Computed values

1. In2PSb [No. 46], (1 0 0)-oriented surface, 10.9-Å-thick slab: HISS+SOC theoretical direct band gap 1.286 eV
2. Sc2CoSiGe [C2/m]: r2SCAN+rVV10 atomic volume 16 A^3/atom
3. Cu3Sb [R-3m]: r2SCAN atomic volume 14 A^3/atom
4. zinc-blende ZnSe [F-43m], Te substituting for Se, 1 in 16: HSE12 theoretical largest Eg near the Fermi energy 2.664 eV, theoretical E_LUMO − E_HOMO 2.664 eV [measured: undoped ZnSe (zincblende, F-43m): band gap 2.67 eV]